Lu2Si2O7 (space group C2/m), (110) surface, 15.9 Å film / MACE-MPA-0 (machine-learned potential) / γ_surf: 1.05 J/m2
cadmium telluride (CdTe), (110) facet, 14.0 Å film / PBE+D3 (remark: doubtful: it includes the strain energy of another functional's geometry) / γ_surf: 0.34 J/m2
(11-20)-oriented BiMn2As surface (space group P-6m2, hexagonal), 3.8 Å film / PBEsol / γ_surf: 0.70 J/m2
(010)-oriented Mo2WNb2 surface (space group Fmm2, orthorhombic), 9.1 Å film / PBEsol (remark: doubtful: it includes the strain energy of another functional's geometry) / γ_surf: 3.07 J/m2
GeSiCSn (space group P3m1), (11-20) surface, 3.7 Å film / PBE+D3(BJ) (remark: doubtful: it includes the strain energy of another functional's geometry) / γ_surf: 0.96 J/m2
(11-20)-oriented AlInPAs surface (space group P3m1, trigonal), 8.2 Å film / PBEsol / γ_surf: 0.66 J/m2
(11-20)-oriented ZnCdMgO3 surface (space group P3m1, trigonal), 5.0 Å film / PBE / γ_surf: 0.85 J/m2
(100)-oriented orthorhombic nickel germanide surface, 7.9 Å film / LDA / γ_surf: 2.25 J/m2
(001)-oriented Ta3Ge5Si surface (space group C2, monoclinic), 6.7 Å film / PBEsol / γ_surf: 2.02 J/m2
(11-20)-oriented NiAs-type chromium monotelluride surface, 10.1 Å film / r²SCAN (remark: doubtful: it includes the strain energy of another functional's geometry) / γ_surf: 0.55 J/m2
(11-20)-oriented NbTaLi2O6 surface (space group R-3, rhombohedral), 5.2 Å film / MACE-MPA-0+D3(BJ) (machine-learned potential) / γ_surf: 1.04 J/m2
InGaAsSb (space group Pmm2), (100) surface, 19.7 Å film / PBE / γ_surf: 0.37 J/m2
(11-20)-oriented γ-molybdenum monocarbide surface (space group P-6m2, hexagonal), 7.3 Å film / LDA (remark: doubtful: it includes the strain energy of another functional's geometry) / γ_surf: 3.81 J/m2
rock-salt KCl (space group Fm-3m), (001) surface, 6.2 Å film / PBE (remark: doubtful: it includes the strain energy of another functional's geometry) / γ_surf: 0.10 J/m2 [experiment: surface energy 0.11 J/m² ((001) face, extrapolated to 0 K, cleavage or contact angle)]
(010)-oriented TiLa2MgO6 surface (space group P21/c, monoclinic), 8.5 Å film / PBE / γ_surf: 1.00 J/m2
YTiGe (space group P4/nmm), (100) surface, 10.0 Å film / PBE (remark: doubtful: it includes the strain energy of another functional's geometry) / γ_surf: 1.55 J/m2
(11-20)-oriented AlGa3P3As surface (space group R3m, rhombohedral), 9.7 Å film / SCAN (remark: doubtful: it includes the strain energy of another functional's geometry) / γ_surf: 0.90 J/m2
(11-20)-oriented BiAu2In surface (space group P-6m2, hexagonal), 6.6 Å film / PBEsol / γ_surf: 0.71 J/m2
(11-20)-oriented NbZrCN surface (space group R3m, rhombohedral), 6.4 Å film / rev-vdW-DF2 (remark: doubtful: it includes the strain energy of another functional's geometry) / γ_surf: 3.14 J/m2
magnesium tin nitride (MgSnN2) (space group R3m, rhombohedral), (11-20) facet, 6.8 Å film / r2SCAN+D3(BJ) (remark: doubtful: it includes the strain energy of another functional's geometry) / γ_surf: 1.71 J/m2
CoB (space group Pnma), (001) surface, 3.9 Å film / MACE-MPA-0 (machine-learned potential) / γ_surf: 2.46 J/m2
Na2LiRh3O6 (space group C2/m), (010) surface, 14.1 Å film / revPBE (remark: doubtful: it includes the strain energy of another functional's geometry) / γ_surf: 1.55 J/m2
alpha-PbF2 (space group Pnma), (010) surface, 7.8 Å film / PBE / γ_surf: 0.20 J/m2
(100)-oriented ordered TiSi0.5Ge0.5 surface (space group C2/m, monoclinic), 11.1 Å film / WC (remark: doubtful: it includes the strain energy of another functional's geometry) / γ_surf: 1.23 J/m2